Calculated properties

Co3 Ni3 Ru2 in Pmmm by DFT-HSE06 => mean density of states in a window of roughly ±0.2 eV centred on E_F 0.292 states/eV per atom, spin polarisation in the vicinity of the Fermi level -30.11 %, maximum site-projected spin moment 2.226 Bohr magnetons
Pt4Ni5 in I4/mmm, +1.6% biaxial strain in the (001) plane, other dimensions held by DFT-PBEsol => mean density of states in a window of roughly ±0.2 eV centred on E_F 1.688 states/eV per atom, spin polarisation in the vicinity of the Fermi level -56.12 %, maximum site-projected spin moment 0.782 Bohr magnetons, avg. in-plane stress (+ = tension) 7.726 GPa